DFT results

Q: What does r2SCAN give for an O atom (bonded to 2 In and 2 Ga at 1.85 to 2.45 Å) in amorphous InGaZnO4 (cooled at 3 K/ps) (defect-free, quenched sample 1) (remark: such values missed their lab check; a learned potential made the glass)?
A: The ¹⁷O quadrupolar coupling constant C_Q is 3.48 MHz and the quadrupolar asymmetry is 0.21.